Computed values

r2SCAN+U gives Ba2AlMoO6 (space group I4/mmm, #139) a volume of 13 Å³ per atom.
r2SCAN+rVV10 gives HfS2I2 (space group C2/m) an electron mass within layers of 1.8 m_e, an electron density of states mass of 3.0 m_e, an effective density of conduction states at 300 K of 1.3e+20 per cm³, a distance to the next conduction band of 0.74 eV, a hole mass of 2.8 m_e and a hole mass within layers of 2.8 m_e.
r2SCAN meta-GGA gives Cs3AlGe2O7 (space group C2/c) an energy of formation of -2.2 eV per atom.
r2SCAN+rVV10 predicts that C16H14CdO7 (space group P-1, #2) has a bulk modulus of 28 GPa.